{"formula": "RhNb (110) surface", "sg": "P21/m", "case": "d_slab = 9.5 Å", "xc": "GAM", "vacuum work function [eV]": 4.1}
{"formula": "Pd2B (001) surface", "sg": "Pnnm", "case": "d_slab = 4.7 Å", "xc": "BEEF-vdW", "vacuum work function [eV]": 5.0}
{"formula": "LaIrSn3", "case": "(100) film, about 10 Å thick (on the ordered crystal's own axes), with Ge for the outermost Sn", "xc": "BLYP", "vacuum work function [eV]": 3.4}
{"formula": "AuSn4", "case": "(010) film, about 12 Å thick, with Ge for the outermost Sn", "xc": "HSE06", "vacuum work function [eV]": 4.3}